DFT results

formula & symmetry & system & theory & remark & CBM effective mass [m_e] \\
\hline
ordered AlP$_{0.2}$As$_{0.8}$ & Cm & - & DFT-PBEsol & doubtful & 0.31 \\
δ-gallium selenide & - & two-dimensional crystal, 1 layer & PBE+D3(BJ) & - & 0.16 \\
Cs2MnH3F3 & Fmm2 & - & DFT-PBE & - & 2.16 \\
BaSrSnTiO6 & Pmmm & - & DFT-PBE & - & 0.39 \\
1T-hafnium diselenide & - & two-dimensional crystal, 1 layer & DFT (LDA) & - & 0.30 \\
La$_4$Zr$_2$SiO$_{12}$ & R$\bar{3}$ & - & DFT-PBEsol & - & 2.31 \\
Sn2GeS2Se4 & Cm & sheet, 2 layers & DFT (LDA) & doubtful: the gap is so narrow that the bands may be inverted & 0.31 \\
ordered Hf$_{0.5}$Zr$_{0.5}$TiN$_2$O & P1 & - & DFT-PBEsol & - & 1.41 \\
ordered Hf$_{0.75}$Ti$_{0.25}$S$_2$ & P2/m & - & r2SCAN+D3(BJ) & doubtful & 0.79 \\
Cs$_3$TlSn$_2$Cl$_{12}$ & P$\bar{4}$m2 & - & DFT (LDA) & - & 0.53 \\
ordered CsCl$_{0.5}$Br$_{0.5}$ & R$\bar{3}$m & - & r2SCAN+SOC & - & 0.41 \\
Na4SeSO8 & F222 & - & DFT-PBE & - & 0.79 \\
GeSb$_2$Se$_2$Te$_2$ & R3m & - & DFT (LDA) & doubtful: the gap is so narrow that the bands may be inverted & 0.11 \\
Li$_4$SrN$_2$ & I4$_1$/amd & - & DFT-PBEsol & - & 0.27 \\
In2TeSe & R3m & sheet, 2 layers & LDA (VWN) & - & 0.13 \\
ZrSnSi2O8 & I-4m2 & - & DFT-PBE & - & 0.43 \\
Mg$_4$Zn$_3$O$_7$ & C2/m & - & DFT-PBE & - & 0.27 \\
SnSiO4 & Pnc2 & - & DFT-PBE & - & 0.28 \\
rock-salt rubidium fluoride & - & - & PBE+D3 & - & 0.48 \\
Y2TiNiO6 & P21/c & - & r2SCAN+rVV10 & doubtful & 1.35 \\
ordered Sn$_{0.125}$Ge$_{0.125}$Si$_{0.75}$O$_2$ & C2 & - & DFT-PBEsol & - & 0.88 \\
InAlO$_3$ & R3c & - & DFT-PBEsol & - & 0.29 \\
β-zirconium nitride chloride & - & two-dimensional crystal, 2 layers & r2SCAN+rVV10 & - & 0.54 \\
ordered Mg$_{0.5}$Cd$_{0.5}$In$_{1.5}$Al$_{0.5}$O$_4$ & R3m & - & DFT-PBEsol & - & 0.23 \\